Simulation summary

At the r2SCAN level, Ba2GaSn6 (space group Fm-3m) shows an average DOS within approximately ±0.4 eV of the Fermi level of 0.464 states/eV per atom. At the PBEsol level, tetragonal ThOsSi₃(100) (space group I4mm) (thickness t = 6.3 Å) shows a work function Φ of 4.17 eV. At the r2SCAN level, tetragonal Fe₃AlSi₂(110) (space group P4/mmm) (thickness t = 3.9 Å) shows a work function Φ of 4.59 eV. According to PBEsol, trigonal NiAgCu₂In₂ (space group P3m1) has an elastic stiffness constant C33 of 223.3 GPa, an elastic stiffness constant C44 of 33.79 GPa, a VRH Poisson's ratio of 0.355, a v_L (polycrystal) of 4.277 km/s, a transverse acoustic velocity v_T in polycrystalline form of 2.026 km/s and an elastic Debye temperature θ_D of 274.8 K.